First-principles data

With r2SCAN+rVV10, we obtain for monoclinic Ba<sub>2</sub>O(O<sub>2</sub>) in C2/m a net magnetic moment of 0.00 μB per atom.
Calculations on otavite (CdCO<sub>3</sub>) in R-3c with DFT-HSE06 yield a net magnetic moment of 0.00 μB per atom.
Calculations on trigonal Mg<sub>3</sub>Pd<sub>2</sub>Te<sub>7</sub> in P-3m1 with r2SCAN+rVV10 yield a net magnetic moment of 0.00 μB per atom.
With DFT-r2SCAN, we obtain for tetragonal NaSr<sub>3</sub>CrRu<sub>2</sub>ReO<sub>16</sub> in P-4m2 a net magnetic moment of 0.00 μB per atom.
Calculations on orthorhombic LiSnAsTe in I2<sub>1</sub>2<sub>1</sub>2<sub>1</sub> with r2SCAN+rVV10 yield a net magnetic moment of 0.00 μB per atom.
With DFT-r2SCAN, we obtain for tetragonal Sr<sub>6</sub>O<sub>5</sub>(O<sub>2</sub>) in P4/nmm a net magnetic moment of 0.00 μB per atom.
With DFT-r2SCAN, we obtain for trigonal Ra<sub>3</sub>(AsO<sub>4</sub>)<sub>2</sub> in P-3 a net magnetic moment of 0.00 μB per atom.
With DFT-r2SCAN, we obtain for tetragonal Zr<sub>3</sub>Se in P4/nmm a net magnetic moment of 0.00 μB per atom.
Calculations on monoclinic LaRuRhH<sub>2</sub> in C2/c with DFT-r2SCAN (remark: the magnetic order is undecided) yield a net magnetic moment of 0.06 μB per atom.
Calculations on orthorhombic YOBr in Pmmn with DFT-r2SCAN yield a net magnetic moment of 0.00 μB per atom.
Calculations on rhombohedral Co<sub>3</sub>NiAlSi<sub>3</sub> in R3 with DFT-r2SCAN yield a net magnetic moment of 0.00 μB per atom.
With DFT-r2SCAN, we obtain for monoclinic Co<sub>3</sub>Ni<sub>2</sub>Pt in C2 a net magnetic moment of 1.25 μB per atom.